Ba<sub>3</sub>Si<sub>6</sub>O<sub>12</sub>N<sub>2</sub>(11-21) surface (P-3) / DFT (r2SCAN) / γ<sub>surf</sub>: 0.98 J/m2
ScTiO (P4/nmm), no spin / DFT (r2SCAN) / mass density: 4.55 g/cc / cohesion energy: 5.95 eV per atom / DOS(E<sub>F</sub>): 0.685 per eV per atom
ZnLaSbO (P4/nmm) / hybrid DFT (HSE06) / total magnetic moment per atom: 0.00 Bohr magnetons per atom
Sn<sub>8</sub>Ga<sub>32</sub>BeSb<sub>16</sub>Te<sub>8</sub> (P1), no spin / r2SCAN+rVV10 / ΔE<sub>f</sub>: -0.16 eV per atom